First-principles data

Within DD-PBE0, an H at an O vacancy site in amorphous In Sb oxide with In and Sb in the atomic ratio 5:1 (remark: a learned potential made the glass; not checked against measurements) is found to have a standard deviation over sites of the reaction energy per H for filling the vacancy from H₂ gas, charge state 0 empty and +1 filled, Fermi level at the CBM of 0.35 eV and a standard deviation over sites of the reaction energy per H for filling the vacancy from H₂ gas, charge state +2 empty and +1 filled, Fermi level at the CBM of 0.65 eV.
an H at an O vacancy site in amorphous In W oxide with In and W in the atomic ratio 14:1 was studied in HSE06 (remark: a learned potential made the glass; not checked against measurements; only 6 of 12 sites gave a value), where its standard deviation over sites of the reaction energy per H for filling the vacancy from H₂ gas, charge state +2 empty and +1 filled, Fermi level at the CBM equals 0.22 eV.
Within HSE06, single hydrogen atom at an oxygen vacancy site in amorphous In-Sn-Zn oxide, cation ratio In:Sn:Zn = 1:1:1 (remark: a learned potential made the glass; not checked against measurements) is found to have a standard deviation over sites of the reaction energy per H for filling the vacancy from H₂ gas, charge state 0 empty and +1 filled, Fermi level at the CBM of 0.39 eV and a standard deviation over sites of the reaction energy per H for filling the vacancy from H₂ gas, charge state +2 empty and +1 filled, Fermi level at the CBM of 0.47 eV.